{"compound": "bare β-Si3N4(0001)", "system": "reacted BF3 (split into BF2 (on N and Si) and F (on Si)), coverage 0.67 per nm²", "method": "r²SCAN on r²SCAN+rVV10 geometries", "remark": "the surface is metastable, as it has a lower form; other products may be lower", "adsorbate-induced VL shift vs. the surface before adsorption [eV]": 0.01}
{"compound": "bare, unpassivated (-111) surface of the monoclinic polymorph of HfO2", "system": "reacted CF2 (split into CF (on Hf and O) and F (on Hf)), adsorbed at a surface density of 0.76 × 10¹⁴ per cm²", "method": "r²SCAN on r²SCAN+rVV10 geometries", "remark": "other products may be lower", "adsorbate-induced VL shift vs. the surface before adsorption [eV]": 0.44}